First-principles data

Calculations on Bi1 Cr1 Pd6 (space group P4/mmm) with DFT-r2SCAN yield a formation enthalpy of -0.19 eV atom⁻¹.
With DFT-HSE06, we obtain for Ba2Au2Sb (space group C2/m) a bandgap calculated with spin–orbit coupling (SOC) of 0.00 eV.
With DFT-HSE06, we obtain for caesium borohydride (CsBH$_{4}$) (space group P4$_{2}$/nmc) a calculated bandgap of 6.93 eV.
Calculations on Cu3 Sb1 Te4 (space group Pmn2$_{1}$) with r2SCAN+rVV10 yield a n(Cu 3d) per atom summed over filled states of 9.8, an occupied Cu 3d band center relative to the Fermi level of -2.71 eV, a n(Sb 5s) per atom summed over filled states of 1.7, an occupied Sb 5s band center relative to the Fermi level of -10.28 eV, a n(Sb 5p) per atom summed over filled states of 2.9 and a n(Te 5s) per atom summed over filled states of 1.8.
With r2SCAN+rVV10, we obtain for C$_{12}$H$_{18}$MoS$_{6}$ (space group P$\bar{1}$) a distance between the nearest carbon and hydrogen atoms of 1.09 angstrom, a minimum C–C interatomic distance of 1.38 angstrom, a distance between the nearest carbon and sulfur atoms of 1.71 angstrom and a distance between the nearest molybdenum and sulfur atoms of 2.36 angstrom.
Calculations on Ag2 Ba1 In2 Mg2 (space group R$\bar{3}$m) with DFT-r2SCAN yield an unsigned quadrupole coupling constant (QCC) of In of 110 MHz and a maximum indium nuclear quadrupole resonance (NQR) frequency of 18.4 MHz.
With DFT-r2SCAN, we obtain for BaPd6Au6 (space group Immm) an absorption cross section per particle volume (C$_{abs}$/V) for a small sphere immersed in water, 400 to 700 nm of 21 μm²/μm³ and an absorption cross section per particle volume (C$_{abs}$/V) for a small sphere immersed in water, 700 to 1350 nm of 6.0 μm²/μm³.
With r2SCAN+rVV10, we obtain for Cl6 In1 La1 Na2 (space group R3) an unsigned quadrupole coupling constant (QCC) of In of 47.5 MHz and a maximum indium nuclear quadrupole resonance (NQR) frequency of 7.91 MHz.
With r2SCAN+rVV10, we obtain for Cu1 Sn1 Te3 Y1 (space group P2$_{1}$/m) an energy separation between the two highest valence bands of 0.03 eV.
With DFT-r2SCAN, we obtain for La1 Ru2 Si1 (space group Cmcm) an atomic volume of 19.0 A^3/atom.
Calculations on Cd2As3At (space group C2/c) with r2SCAN+rVV10 yield an energy above the ground-state hull of 0.0 meV/atom, a volumetric mass density of 6.75 g/cm³ and a formation enthalpy with spin-orbit coupling of -0.216 eV atom⁻¹.
With DFT-r2SCAN, we obtain for Cr2 V3 W6 (space group C2/m) a n(V 3d) per atom summed over filled states of 3.9, an occupied V 3d band center relative to the Fermi level of -1.63 eV, a n(W 5d) per atom summed over filled states of 5.0, an occupied W 5d band center relative to the Fermi level of -2.68 eV, a n(Cr 3d) per atom summed over filled states of 5.1 and an occupied Cr 3d band center relative to the Fermi level of -1.97 eV.
Calculations on Cu1 Fe2 Ga1 (space group P4/mmm) with DFT-r2SCAN yield a formation enthalpy of -0.06 eV atom⁻¹.
With r2SCAN+U, we obtain for Ba4Mn3ScO12 (space group R-3m) a net magnetization of 0.00 Bohr magnetons per atom.
With r2SCAN+U, we obtain for Cs4 Cu1 K2 O8 Si2 (space group P4$_{2}$/mnm) an absolute difference between majority- and minority-spin VBM energies of 0.40 eV and an opposite-spin conduction band edge above the CBM of 1.28 eV.
With DFT-r2SCAN, we obtain for Ag2 Ca2 Mg1 (space group P4/mbm) a ρλ product along the least favorable axis of 15.6 ×10⁻¹⁶ Ω m².
With r2SCAN+U shifted to the HSE06 gap, we obtain for Mo1 O6 Ti1 V2 (space group R3) a calculated excess of the optical onset over the energy gap of 0.26 eV, a photon energy at which the direct absorption coefficient reaches 10 μm⁻¹ of 1.86 eV, a linear absorption coefficient (direct transitions, 589 nm) of 23 per μm and a limiting efficiency of a 0.5-micrometre-thick solar cell based on the direct absorption spectrum of 21.4 %.
With DFT-r2SCAN, we obtain for Ir3 Yb5 (space group P4/ncc) a distance between the nearest ytterbium and iridium atoms of 2.81 angstrom.
Calculations on La1 O6 Y3 (space group Ia$\bar{3}$) with GW (G0W0 from r2SCAN) yield a calculated bandgap of 5.92 eV.
With DFT-r2SCAN, we obtain for Ag2Au6Sn (space group C2/m) a 450 nm reflectance of 58 %, a 550 nm reflectance of 71 %, a 633 nm reflectance of 78 % and a 650 nm reflectance of 78 %.
Calculations on Ba1 Ir2 Mg2 (space group I4/mmm) with DFT-r2SCAN yield a density of states at the Fermi level with spin-orbit coupling of 0.20 per eV per atom.
With DFT-r2SCAN, we obtain for Ag1 Au2 Ga2 Sc1 (space group P$\bar{3}$m1) a density of states at the Fermi level with spin-orbit coupling of 0.47 per eV per atom.
Calculations on Cr1 Li1 O7 V2 (space group C2) with r2SCAN+U yield a calculated minimum direct band gap of 1.90 eV.
With DFT-r2SCAN, we obtain for Cl1 O4 Sb3 (space group P2/c) a K$_{0}$ of 38 GPa.